Neutral Nb_Lu (site 2 of 2) in Lu₂TaNbO₈ in P2, no. 3 (24-atom supercell) was studied in GGA-PBEsol, where its total spin moment per cell equals 1.999 Bohr magnetons and its maximum atom-resolved spin moment equals 1.049 Bohr magnetons.
Ti_Al (next to 4 P) in ordered AlP₀.₅As₀.₅ in P4̄m2, no. 115 (1 of 16 replaced) was studied in r2SCAN meta-GGA, where its total spin moment per cell equals 1 Bohr magnetons and its maximum atom-resolved spin moment equals 0.749 Bohr magnetons.
Within r2SCAN meta-GGA, a neutral Ge vacancy in GeSi2 in C2/m (36-atom cell) (remark: doubtful) is found to have a total spin moment per cell of 0.327 Bohr magnetons and a maximum atom-resolved spin moment of 0.085 Bohr magnetons.
Neutral V_N (next to 1 Ge and 2 Si) in ordered Ge₁.₅Si₁.₅N₄ in R3, no. 146 (28-atom supercell) was studied in LAK, where its total spin moment per cell equals 1 Bohr magnetons and its maximum atom-resolved spin moment equals 0.231 Bohr magnetons.
Within GGA-PBE, a neutral Al vacancy (site 2 of 3) in GaAlAs2 in P3m1 (48-atom cell) (remark: doubtful: the moment doesn't fit the electron count, so bands are partly filled on this k-mesh) is found to have a total spin moment per cell of 0.714 Bohr magnetons and a maximum atom-resolved spin moment of 0.116 Bohr magnetons.
Within r2SCAN meta-GGA, neutral V_In (site 5 of 6) in In₃As₂Sb in P1, no. 1 (24-atom supercell) (remark: doubtful) is found to have a total spin moment per cell of 0.330 Bohr magnetons and a maximum atom-resolved spin moment of 0.077 Bohr magnetons.
Neutral V_Al (site 1 of 4) in ordered AlP₀.₇₅As₀.₂₅ in R3m, no. 160 (32-atom supercell) was studied in DFT-LDA (remark: doubtful), where its total spin moment per cell equals 0.048 Bohr magnetons and its maximum atom-resolved spin moment equals 0.006 Bohr magnetons.
Neutral V_S in manganese sulfide in R3̄m, no. 166 (28-atom supercell) was studied in r2SCAN meta-GGA, where its total spin moment per cell equals 0.000 Bohr magnetons and its maximum atom-resolved spin moment equals 4.187 Bohr magnetons.
A neutral Zr vacancy in HfZrO4 in P-4m2 (24-atom cell) was studied in GGA-PBE, where its total spin moment per cell equals 4 Bohr magnetons and its maximum atom-resolved spin moment equals 0.574 Bohr magnetons.
Nb_Hf in baddeleyite-type hafnium oxide (25% Nb doping) was studied in r2SCAN+rVV10, where its total spin moment per cell equals 1 Bohr magnetons and its maximum atom-resolved spin moment equals 0.822 Bohr magnetons.
Within BLYP, neutral Fᵢ in cubic aluminum fluoride (32-atom supercell) is found to have a total spin moment per cell of 1 Bohr magnetons and a maximum atom-resolved spin moment of 0.791 Bohr magnetons.
Hg_B in w-boron nitride in P6₃mc, no. 186 (1 of 18 replaced) was studied in GGA-PBEsol, where its total spin moment per cell equals 1 Bohr magnetons and its maximum atom-resolved spin moment equals 0.121 Bohr magnetons.
Within GGA-PBE, neutral V_S in ReSTe in I4̄m2, no. 119 (24-atom supercell) (remark: doubtful) is found to have a total spin moment per cell of 0.300 Bohr magnetons and a maximum atom-resolved spin moment of 0.247 Bohr magnetons.
Cl_S (site 3 of 3) in ordered MgS₀.₇₅Te₀.₂₅ in P3m1, no. 156 (16.7% Cl doping) was studied in PBE+D3(BJ) (remark: doubtful), where its total spin moment per cell equals 0.224 Bohr magnetons and its maximum atom-resolved spin moment equals 0.030 Bohr magnetons.
Within GGA-PBEsol, N_O in GaAlO₃ in R3̄, no. 148 (8.33% N doping) is found to have a total spin moment per cell of 1 Bohr magnetons and a maximum atom-resolved spin moment of 0.506 Bohr magnetons.
Within HSEsol, C_O (site 1 of 3) in barium titanate in Pmm2, no. 25 (doped with 16.7% carbon and biaxially strained by +1.5% in the (100) plane) is found to have a total spin moment per cell of 1.998 Bohr magnetons and a maximum atom-resolved spin moment of 0.766 Bohr magnetons.
Ti_Sb in pyrargyrite silver thioantimonite (1 of 4 replaced) was studied in DFT-LDA, where its total spin moment per cell equals 1 Bohr magnetons and its maximum atom-resolved spin moment equals 0.562 Bohr magnetons.
Cd_Pd (site 1 of 3) in Pd₅Ni in P3̄m1, no. 164 (1 of 20 replaced) was studied in GGA-PBE (remark: doubtful), where its total spin moment per cell equals 8.606 Bohr magnetons.
Within r2SCAN+D3(BJ), Nb_Sn in SnPtS₂Se₂ in P3m1, no. 156 (1 of 4 replaced) (remark: doubtful: the moment doesn't fit the electron count, so bands are partly filled on this k-mesh) is found to have a total spin moment per cell of 0.555 Bohr magnetons and a maximum atom-resolved spin moment of 0.283 Bohr magnetons.
Ti_Sc (site 1 of 2) in ordered Sc₀.₅Al₀.₅N in P3̄m1, no. 164 (1 of 12 replaced) was studied in GGA-PBE (remark: doubtful), where its total spin moment per cell equals 0.183 Bohr magnetons and its maximum atom-resolved spin moment equals 0.039 Bohr magnetons.
Within r2SCAN+D3(BJ), a vanadium substitutional on molybdenum (site 2 of 2) in W₂Mo₂SSe₇ in Cm, no. 8 (12.5% V doping) (remark: doubtful) is found to have a total spin moment per cell of 0.200 Bohr magnetons and a maximum atom-resolved spin moment of 0.090 Bohr magnetons.
Neutral V_Sr in scheelite-type strontium molybdate in I4₁/a, no. 88 (24-atom supercell) was studied in r2SCAN meta-GGA, where its total spin moment per cell equals 2 Bohr magnetons and its maximum atom-resolved spin moment equals 0.440 Bohr magnetons.
I_Te in a sheet of Sb₂Se₂Te (+1.5% in-plane biaxial strain, 1 in 7 substituted) was studied in GGA-PBE (remark: doubtful), where its total spin moment per cell equals 0.353 Bohr magnetons and its maximum atom-resolved spin moment equals 0.014 Bohr magnetons.
Within GGA-PBEsol, neutral V_P (site 1 of 2) in LaYP₂O₈ in I4̄m2, no. 119 (36-atom supercell) is found to have a total spin moment per cell of 1 Bohr magnetons and a maximum atom-resolved spin moment of 0.287 Bohr magnetons.
N_O in beta-cristobalite silica in I4̄2d, no. 122 (1 of 16 replaced) was studied in PBEsol+D3(BJ), where its total spin moment per cell equals 1 Bohr magnetons and its maximum atom-resolved spin moment equals 0.285 Bohr magnetons.
A neutral Ta interstitial in LuScTa2O8 in P2 (24-atom cell) was studied in GGA-PBEsol, where its total spin moment per cell equals 0.997 Bohr magnetons and its maximum atom-resolved spin moment equals 0.319 Bohr magnetons.
Within DFT-LDA, Ge substituting for Ga (site 1 of 4) in Ga4Se3S in P3m1 (1 in 16) (remark: doubtful: the moment doesn't fit the electron count, so bands are partly filled on this k-mesh) is found to have a total spin moment per cell of 0.556 Bohr magnetons and a maximum atom-resolved spin moment of 0.103 Bohr magnetons.
Yb_Ti in TiSi₃O₈ in P2/m, no. 10 (1 of 4 replaced) was studied in GGA-PBEsol (remark: doubtful), where its total spin moment per cell equals 1.466 Bohr magnetons and its maximum atom-resolved spin moment equals 0.890 Bohr magnetons.
Cd substituting for Ga in InGaO3 in R-3 (1 in 8) was studied in vdW-DF-C09, where its total spin moment per cell equals 1 Bohr magnetons and its maximum atom-resolved spin moment equals 0.113 Bohr magnetons.
Within revTPSS, neutral Wᵢ in tungsten dioxide in P6₃/mmc, no. 194 (24-atom supercell) (remark: doubtful: the moment doesn't fit the electron count, so bands are partly filled on this k-mesh) is found to have a total spin moment per cell of 0.608 Bohr magnetons and a maximum atom-resolved spin moment of 0.957 Bohr magnetons.
Mg_In in zinc-blende indium arsenide (25% Mg doping) was studied in PBE0 (remark: doubtful), where its total spin moment per cell equals 0.250 Bohr magnetons and its maximum atom-resolved spin moment equals 0.031 Bohr magnetons.
N_O (site 2 of 2) in BaCaW₂O₈ in C2, no. 5 (1 of 16 replaced) was studied in GGA-PBE, where its total spin moment per cell equals 1 Bohr magnetons and its maximum atom-resolved spin moment equals 0.481 Bohr magnetons.